{"formula": "reaction GeCl(OH)2(g) + e⁻ → GeCl(OH)(g) + OH⁺(g) + 2e⁻", "xc": "PBE0-D3(BJ)//ωB97X-D3(BJ)", "remark": "not checked against measurements", "thermochemical threshold energy at 0 K [eV]": 15.05}
{"formula": "gaseous HfCl2Br2", "case": "name: dibromodichlorohafnium", "xc": "binary-encounter-Bethe (BEB) theory on Hartree-Fock orbitals with an ωB97M-V threshold", "remark": "not checked against measurements; Hartree-Fock's electronic state may differ from DFT's", "electron-impact ionization rate coefficient (Maxwellian electrons, kT = 2 eV) [m³/s]": 2.7e-16, "electron-impact ionization rate coefficient (Maxwellian electrons, kT = 3 eV) [m³/s]": 2.8e-15, "electron-impact ionization rate coefficient (Maxwellian electrons, kT = 5 eV) [m³/s]": 2.1e-14, "electron-impact ionization rate coefficient (Maxwellian electrons, kT = 10 eV) [m³/s]": 1.2e-13}
{"formula": "Pd5GaAs", "sg": "P4/mmm", "case": "r2SCAN-optimized geometry", "xc": "r2SCAN + Boltzmann transport with a constant relaxation time", "remark": "this method missed its lab check on Hall coefficients for a constant mean free path", "ordinary weak-field Hall coefficient at 295 K (negative if electron-like) (field along a) [×10⁻¹⁰ m³/C]": 5.99, "ordinary weak-field Hall coefficient at 295 K (negative if electron-like) (field along c) [×10⁻¹⁰ m³/C]": 1.50, "ordinary weak-field Hall coefficient at 295 K (negative if electron-like) (averaged over directions) [×10⁻¹⁰ m³/C]": 4.49}
{"formula": "the reactant complex of the gas-phase reaction CH3C(O)OH + Si(OH)(OSiH3)3 → H2O + Si(OSiH3)3(OC(O)(CH3))", "case": "singlet; second reactant: a molecular model of a lone silanol; surface modeled: silica", "xc": "ωB97X-D3(BJ)", "H-O distance (bond that the reaction breaks) [Å]": 0.99, "H-O Mayer bond order (bond that the reaction breaks)": 0.93, "Si-O distance (bond that the reaction breaks) [Å]": 1.66, "Si-O Mayer bond order (bond that the reaction breaks)": 1.18, "H-O distance (bond that the reaction forms) [Å]": 1.74, "H-O Mayer bond order (bond that the reaction forms)": 0.07}
{"formula": "ferroelectric orthorhombic HfO2", "case": "Vac_O defect, charge -1, spin 1/2, on the O site with 4 Hf at a mean 2.18 Å, about C1 symmetry, nucleus: Hf with 6 O at 2.05 to 2.23 Å, 3.22 Å from the atom with the most spin", "xc": "HSE06", "remark": "hardly checked against measurements for such a metal; the electron may be partly the host's own; the orbital term is left out, and may be large; the isotropic part lacks core polarization", "principal ¹⁷⁷Hf hyperfine value (smallest in size) [MHz]": 2.00, "principal ¹⁷⁷Hf hyperfine value (middle in size) [MHz]": -4.72, "principal ¹⁷⁷Hf hyperfine value (largest in size) [MHz]": 16.1}
{"formula": "the reaction Ru(dmbd)(CO)* → Ru(CO)* + dmbd* on Ru(10-15)", "case": "dmbd: 2,3-dimethylbutadiene", "xc": "rev-vdW-DF2", "remark": "this method puts whole depositions too far uphill", "reaction energy (each species adsorbed separately) [eV]": -0.27}
{"formula": "interstitial Ti inside the layer in free-standing monolayer InSe", "xc": "rev-vdW-DF2", "remark": "such values missed their lab check", "transition level above valence band (+2/+1) [eV]": -0.13, "transition level below conduction band (+2/+1) [eV]": 1.60, "transition level relative to the vacuum level (+2/+1) [eV]": -6.29}
{"formula": "isolated neutral Kr–W atom pair", "case": "collision: head-on, energy: CM frame, electronic state: lowest found", "xc": "scalar-relativistic CCSD(T)", "remark": "not checked against measurements", "distance of closest approach (at 300 eV) [Å]": 0.933, "distance of closest approach (at 1000 eV) [Å]": 0.686}
{"formula": "Mo", "sg": "Im-3m", "case": "Mn solute–vacancy exchange jump into a neighboring Mo site, hop length 2.73 Å, hop vector (0.5, 0.5, 0.5) in units of the lattice vectors a, b, c", "xc": "r2SCAN", "remark": "not checked against measurements", "energy barrier [eV]": 0.99}
{"formula": "molecular O2 interstitial defect in low-density a-InGaZnO4 (4.75 g/cc)", "case": "site beside a cavity, triplet O2 when q = 0, no metal–O bond at either end", "xc": "r2SCAN", "remark": "a learned potential made the glass; not checked against measurements, and a related check on crystals missed; one site in one model", "transition level below conduction band (0/-2) [eV]": 0.34, "transition level below conduction band (0/-1) [eV]": 0.62, "transition level below conduction band (-1/-2) [eV]": 0.07}
{"formula": "the aqueous equilibrium [TaO(OH)3(H2O)2] + C2H2O4 ⇌ [Ta(C2O4)(OH)3(H2O)] + 2 H2O", "case": "ligand, in any protonation state: oxalate", "xc": "ωB97M-V/C-PCM//B3LYP-D4 with no outer waters", "remark": "not checked against measurements, and ωB97M-V/SMD's mean absolute error on binding constants is 8.1 log units", "log10 of the equilibrium constant at 25 °C": 13.9}
{"formula": "bond scission of adsorbed CH3C(CH2)NH2 that gives CH3C(CH)NH2* and H* on rhodium (111)", "xc": "r2SCAN+rVV10//rev-vdW-DF2", "remark": "not checked against measurements; the slab's lower magnetic state isn't used", "reaction energy (each species adsorbed separately) [eV]": -0.32}
{"formula": "TiN", "sg": "Fm-3m", "case": "B trapped at a vacancy of Ti, B next to 3 N, including the vacancy's formation, B taken from B2H6 with release of H2, removed Ti referred to the pure element", "xc": "r2SCAN+rVV10 on rescaled r2SCAN geometries", "remark": "not checked against measurements", "solution energy (without zero-point energy) [eV]": 4.63, "solution energy (with zero-point energy from r2SCAN) [eV]": 4.33}
{"formula": "amorphous multicomponent oxide with In, Ga and Zn cations in a mole ratio of 4:1:1", "case": "pristine", "xc": "LAK on r2SCAN geometries", "remark": "such values missed their lab check; a learned potential made the glass", "mean size of the quadrupole coupling C_Q of ⁶⁷Zn (highest of 4 quenched samples) [MHz]": 31.0, "scatter (1σ) of the mean size of the quadrupole coupling C_Q of ⁶⁷Zn (over 4 quenched samples) [MHz]": 4.3, "mean size of the quadrupole coupling C_Q of ⁷¹Ga (mean over 4 quenched samples) [MHz]": 15.9, "mean size of the quadrupole coupling C_Q of ⁷¹Ga (lowest of 4 quenched samples) [MHz]": 13.6, "mean size of the quadrupole coupling C_Q of ⁷¹Ga (highest of 4 quenched samples) [MHz]": 17.6, "scatter (1σ) of the mean size of the quadrupole coupling C_Q of ⁷¹Ga (over 4 quenched samples) [MHz]": 1.6}
{"formula": "silicon (100) surface in the 2×1 reconstruction with one hydrogen atom at each end of every dimer", "case": "etch step (*Si)2(*SiH)SiF + HF(g) + H2O(g) → (*Si)2SiF2 + *SiH2 + H2O(g) (HF breaking the Si-Si dimer bond, with H2O as the proton's relay; doped with P; P in place of a subsurface Si, two bonds from the site), in-plane cell area of 1.18 nm²", "xc": "rev-vdW-DF2//r2SCAN+rVV10", "remark": "r2SCAN+rVV10 missed its lab check on barriers; a higher saddle may lie on the way; a state is metallic, and so sensitive to the k-mesh; for very heavy doping, and the dopant's effect is uncertain by about 0.1 eV; the saddle covers only part of the step", "activation barrier (from the adsorbed state) [eV]": 1.07, "transition-state energy (relative to the separated reactants) [eV]": 0.30, "reverse barrier (from the adsorbed products) [eV]": 1.74}
{"formula": "SiCl2F2 surface species on a NiSi2(111) slab with silicon termination", "xc": "rev-vdW-DF2", "F-Si bond length within the adsorbate [Å]": 1.58, "Si-Cl bond length within the adsorbate [Å]": 2.02}